Ba2InReO6 (Fm-3m) by DFT (r2SCAN) → Ba 5p electron count per atom (filled states) 5.9, centre of gravity of the occupied Ba 5p states with respect to the Fermi energy -12.78 eV, In 5s electron count per atom (filled states) 0.5, centre of gravity of the occupied In 5s states with respect to the Fermi energy -8.18 eV, In 5p electron count per atom (filled states) 0.7, centre of gravity of the occupied In 5p states with respect to the Fermi energy -5.91 eV